Within HSE06 on r²SCAN geometries, an O atom (bonded to 2 In and 1 Ga; 3.06 Å from the defect) at interstitial H (charge -1; as a hydroxyl; nearest metals Zn at 2.6 Å, Ga at 2.6 Å, In at 2.8 Å, Ga at 2.9 Å and Zn at 3.3 Å) in amorphous InGaZnO_x (In/Ga/Zn molar ratio 3/2/1) (remark: such values missed their lab check; a learned potential made the glass; metals trap two of the electrons, and in HSE06 such forms are almost never as stable as charge +1; includes a lasting rearrangement of the glass) is found to have a C_Q(¹⁷O) of 5.45 MHz.
Within LAK on r²SCAN geometries, an O atom (bonded to 1 In, 1 Ga and 2 Zn; 3.37 Å from the defect) at interstitial H (charge -1; as a hydroxyl; nearest metals Zn at 2.6 Å, Zn at 2.6 Å, Ga at 2.6 Å, Ga at 2.6 Å and In at 2.9 Å) in amorphous InGaZnO_x (In/Ga/Zn molar ratio 1/1/2) (remark: such values missed their lab check; a learned potential made the glass; metals trap two of the electrons, and in HSE06 such forms are almost never as stable as charge +1; includes a lasting rearrangement of the glass) is found to have a C_Q(¹⁷O) of -4.50 MHz.
An O atom (bonded to 3 In and 1 Zn; 2.58 Å from the defect) at an O vacancy holding one H (charge -1; as H on metal; the missing O was bonded to 2 In and 1 Zn; nearest metals In at 1.6 Å, In at 1.8 Å, Zn at 2.3 Å, In at 3.2 Å and In at 3.3 Å) in amorphous In-Zn oxide (In:Zn = 1:1) was studied in r2SCAN (remark: such values missed their lab check; a learned potential made the glass; the structure isn't a minimum in HSE06; it may ionize in a larger cell; metals trap two of the electrons, and in HSE06 such forms are almost never as stable as charge +1), where its C_Q(¹⁷O) equals -1.35 MHz and its EFG asymmetry parameter η equals 0.69.
Within HSE06 on r²SCAN geometries, an O atom (bonded to 2 Ga and 1 Zn; 2.49 Å from the defect) at an O vacancy (charge +2; the missing O was bonded to 2 Ga and 2 Zn; nearest metals Zn at 2.1 Å, Ga at 2.3 Å, Ga at 2.4 Å, Zn at 2.4 Å and Ga at 2.9 Å) in low-density a-InGaZnO4 model with ρ = 5.53 g·cm⁻³ (remark: such values missed their lab check; a learned potential made the glass) is found to have a C_Q(¹⁷O) of 6.03 MHz.
Within LAK on r²SCAN geometries, an O atom (bonded to 3 In and 1 Zn; 3.09 Å from the defect) at an O vacancy (charge +2; the missing O was bonded to 2 In and 2 Ga; nearest metals Ga at 2.3 Å, In at 2.3 Å, Ga at 2.6 Å, In at 2.6 Å and In at 3.4 Å) in amorphous In-Ga-Zn oxide (In:Ga:Zn = 4:2:3) (remark: such values missed their lab check; a learned potential made the glass) is found to have a C_Q(¹⁷O) of 1.50 MHz.
Within r2SCAN, an O atom (bonded to 1 Ga and 2 Zn; 3.32 Å from the defect) at interstitial H (charge -1; as H on metal; nearest metals In at 1.8 Å, Ga at 2.4 Å, In at 2.6 Å, In at 3.2 Å and Zn at 3.4 Å) in amorphous InGaZnO_x (In/Ga/Zn molar ratio 2/1/1) (remark: such values missed their lab check; a learned potential made the glass; usually not the lowest form at this charge; includes a lasting rearrangement of the glass) is found to have a C_Q(¹⁷O) of 5.34 MHz and an EFG asymmetry parameter η of 0.47.
An O atom (bonded to 1 In and 2 Zn; 3.26 Å from the defect) at an O vacancy holding two H (charge +2; as one H on metal and a hydroxyl; the missing O was bonded to 1 In, 1 Ga and 2 Zn; nearest metals Zn at 1.8 Å, Zn at 2.0 Å, Ga at 2.2 Å, In at 2.9 Å and Zn at 3.3 Å) in amorphous In-Ga-Zn oxide (In:Ga:Zn = 2:1:2) was studied in r2SCAN (remark: such values missed their lab check; a learned potential made the glass), where its C_Q(¹⁷O) equals 4.10 MHz and its EFG asymmetry parameter η equals 0.50.
An O atom (neighbours Zn at 2.03 Å (which has 4 O), In at 2.12 Å (6 O), In at 2.14 Å (5 O), Zn at 2.23 Å (4 O); 3.64 Å from the defect) at an O vacancy holding two H (charge 0; as two H on metals; the missing O was bonded to 2 In, 1 Ga and 1 Zn; nearest metals In at 2.1 Å, In at 2.1 Å, Ga at 2.3 Å, Zn at 2.8 Å and Ga at 3.3 Å) in amorphous InGaZnO_x (In/Ga/Zn molar ratio 3/1/2) was studied in HSE06 on r²SCAN geometries (remark: such values missed their lab check; a learned potential made the glass; includes a lasting rearrangement of the glass), where its C_Q(¹⁷O) equals 2.73 MHz and its EFG asymmetry parameter η equals 0.49.
An O atom (bonded to 1 In and 2 Ga at 1.83 to 2.16 Å) (the lower in coupling of 2 such) in amorphous InGaZnO_x (In/Ga/Zn molar ratio 1/4/1) (defect-free, quenched sample 1) was studied in LAK on r²SCAN geometries (remark: such values missed their lab check; a learned potential made the glass), where its C_Q(¹⁷O) equals 3.85 MHz.
Within r2SCAN, an O atom (bonded to 1 In and 3 Zn; 3.57 Å from the defect) at interstitial H (charge -1; as a hydroxyl; nearest metals Zn at 2.3 Å, Zn at 2.4 Å, Zn at 2.5 Å, In at 2.5 Å and Zn at 2.7 Å) in amorphous In-Ga-Zn oxide (In:Ga:Zn = 2:1:3) (remark: such values missed their lab check; a learned potential made the glass; it may ionize in a larger cell; metals trap two of the electrons, and in HSE06 such forms are almost never as stable as charge +1; includes a lasting rearrangement of the glass) is found to have a C_Q(¹⁷O) of -3.00 MHz and an EFG asymmetry parameter η of 0.36.
An O atom (bonded to 2 Ga and 1 Zn; 3.10 Å from the defect) at an O vacancy holding two H (charge 0; as two H on metals; the missing O was bonded to 2 Ga and 2 Zn; nearest metals Ga at 1.9 Å, Zn at 2.3 Å, Zn at 2.7 Å, Zn at 3.0 Å and Ga at 3.0 Å) in amorphous Ga-Zn oxide (Ga:Zn = 1:1) was studied in HSE06 on r²SCAN geometries (remark: such values missed their lab check; a learned potential made the glass), where its C_Q(¹⁷O) equals 6.50 MHz.
An O atom (bonded to 1 In and 4 Zn at 1.98 to 2.29 Å) in amorphous indium zinc oxide with an atomic In:Zn ratio of 1:3 (defect-free, quenched sample 2) was studied in r²SCAN with semicore states (remark: such values missed their lab check; a learned potential made the glass), where its C_Q(¹⁷O) equals -1.64 MHz.
An O atom (bonded to 2 In and 1 Zn; 3.00 Å from the defect) at interstitial H (charge -1; as a hydroxyl; nearest metals Zn at 2.3 Å, Ga at 2.4 Å, In at 2.6 Å, In at 2.6 Å and In at 2.9 Å) in amorphous InGaZnO_x (In/Ga/Zn molar ratio 10/1/1) was studied in HSE06 on r²SCAN geometries (remark: such values missed their lab check; a learned potential made the glass; it may ionize in a larger cell; metals trap two of the electrons, and in HSE06 such forms are almost never as stable as charge +1; includes a lasting rearrangement of the glass), where its C_Q(¹⁷O) equals 5.20 MHz.
An O atom (bonded to 3 Ga at 1.82 to 1.98 Å) (the lower in coupling of 2 such) in amorphous Ga2O3 (a-Ga2O3) (defect-free, quenched sample 4) was studied in r2SCAN (remark: such values missed their lab check; a learned potential made the glass), where its C_Q(¹⁷O) equals -5.81 MHz and its EFG asymmetry parameter η equals 0.57.
An O atom (bonded to 4 In; 3.09 Å from the defect) at an O vacancy holding one H (charge +1; as H on metal; the missing O was bonded to 2 In and 2 Ga; nearest metals Ga at 2.0 Å, In at 2.1 Å, Ga at 2.3 Å, In at 2.7 Å and Ga at 3.3 Å) in amorphous indium gallium oxide with an atomic In:Ga ratio of 3:1 was studied in HSE06 on r²SCAN geometries (remark: such values missed their lab check; a learned potential made the glass; the sign means little, as η is near 1), where its C_Q(¹⁷O) equals -1.52 MHz.
Within HSE06 on r²SCAN geometries, an O atom (bonded to 3 In and 1 Ga; 3.68 Å from the defect) at interstitial H (charge -1; as H on metal; nearest metals In at 1.8 Å, Ga at 1.8 Å, In at 3.1 Å, Ga at 3.1 Å and In at 3.4 Å) in amorphous InGaZnO_x (In/Ga/Zn molar ratio 3/1/1) (remark: such values missed their lab check; a learned potential made the glass; usually not the lowest form at this charge; the sign means little, as η is near 1) is found to have a C_Q(¹⁷O) of -2.59 MHz.